First-principles data

[RPBE//r²SCAN+rVV10] TiN(111), with a full layer of O in the places of the next N, and H on one O in three, etch step *Ti + *OH + HCl(g) → *Ti-Cl + H2O(g) (HCl turning OH into H2O), 0.93 nm² supercell (remark: not checked against measurements; a better way to the gas may need less; a lower path may exist; a surface atom is also pulled from its site): overall barrier (largest rise from any state to a later one, desorption included) = 2.14 eV
[r²SCAN molecular dynamics] silicon dioxide, O recoil, 180-atom α-quartz-type supercell at 0 K, primary knock-on atom with 2 bonded Si neighbors, impulse tilted approx. 3° from [11-20] and 22° from the direction toward one of them, O atom at forward distance 4.9 Å and perpendicular distance 0.3 Å: greatest kinetic energy of any other atom (after a recoil of 11.9 eV) = 4.7 eV, greatest kinetic energy of any other atom (after a recoil of 14.3 eV) = 5.7 eV, greatest kinetic energy of any other atom (after a recoil of 17.2 eV) = 6.9 eV, greatest kinetic energy of any other atom (after a recoil of 20.6 eV) = 8.3 eV, greatest kinetic energy of any other atom (after a recoil of 24.8 eV) = 10.0 eV, greatest kinetic energy of any other atom (after a recoil of 29.7 eV) = 11.9 eV